Computed values

[PBEsol] HfZrC (P3m1, #156): c13 = 56.69 GPa, c33 = 242.5 GPa, c44 = 25.98 GPa, orientationally averaged unscreened plasma frequency = 3.431 eV, ωp (basal plane) = 3.876 eV, Drude plasma frequency for light polarized along c = 2.299 eV
[PBEsol] YMn2SiP (I4mm, #107): c13 = 108.0 GPa, c33 = 228.4 GPa, c44 = 109.0 GPa, maximum atom-resolved spin moment = 1.611 μB, Hill-averaged Poisson ratio = 0.263, speed of sound (longitudinal, polycrystalline) = 6.840 km s⁻¹
[r2SCAN] BaEu4Ca (P4/mmm, #123): c13 = 11.49 GPa, c33 = 20.88 GPa, c44 = 11.84 GPa, maximum atom-resolved spin moment = 7.606 μB, Hill-averaged Poisson ratio = 0.259, speed of sound (longitudinal, polycrystalline) = 2.226 km s⁻¹
[PBEsol] MoFe4 (I4/m, #87): c13 = 193.2 GPa, c33 = 309.6 GPa, c44 = 133.3 GPa, maximum atom-resolved spin moment = 2.183 μB, Hill-averaged Poisson ratio = 0.315, speed of sound (longitudinal, polycrystalline) = 6.343 km s⁻¹
[rVV10] Li2TiCl6 (R-3): c13 = 7.48 GPa, c33 = 30.05 GPa, c44 = 6.36 GPa, Hill-averaged Poisson ratio = 0.268
[PBEsol] Mg2Cd2ZnTe5 (R3m, #160): c13 = 27.48 GPa, c33 = 68.04 GPa, c44 = 11.88 GPa, Hill-averaged Poisson ratio = 0.345, speed of sound (longitudinal, polycrystalline) = 3.448 km s⁻¹, transverse wave speed cT in a polycrystalline solid = 1.677 km s⁻¹
[PBEsol] RbKSeS (P3m1, #156): c13 = 8.00 GPa, c33 = 22.47 GPa, c44 = 10.03 GPa, Hill-averaged Poisson ratio = 0.266, speed of sound (longitudinal, polycrystalline) = 3.179 km s⁻¹, transverse wave speed cT in a polycrystalline solid = 1.794 km s⁻¹
[PBEsol] GaAl2As2Sb (I-4m2, #119): c13 = 47.11 GPa, c33 = 97.68 GPa, c44 = 44.91 GPa, Hill-averaged Poisson ratio = 0.263, Vickers hardness predicted by an empirical model = 5.411 GPa, speed of sound (longitudinal, polycrystalline) = 5.027 km s⁻¹
[r²SCAN+rVV10] Cu2WBr6 (R-3, #148): c13 = 8.60 GPa, c33 = 33.95 GPa, c44 = 6.83 GPa, maximum atom-resolved spin moment = 1.611 μB, Hill-averaged Poisson ratio = 0.311
[rVV10] Mg2Al2S2Se3 (P-3m1, #164): c13 = 16.58 GPa, c33 = 61.82 GPa, c44 = 12.76 GPa, Hill-averaged Poisson ratio = 0.277
[PBEsol] Li2BaSrAs2 (P-3m1): c13 = 24.80 GPa, c33 = 58.22 GPa, c44 = 34.37 GPa, Hill-averaged Poisson ratio = 0.193, speed of sound (longitudinal, polycrystalline) = 4.361 km s⁻¹, transverse wave speed cT in a polycrystalline solid = 2.691 km s⁻¹
[optB88-vdW] Mg2Y (I4/mmm, #139): c13 = 29.81 GPa, c33 = 46.97 GPa, c44 = 38.46 GPa, Hill-averaged Poisson ratio = 0.240, speed of sound (longitudinal, polycrystalline) = 4.752 km s⁻¹, transverse wave speed cT in a polycrystalline solid = 2.779 km s⁻¹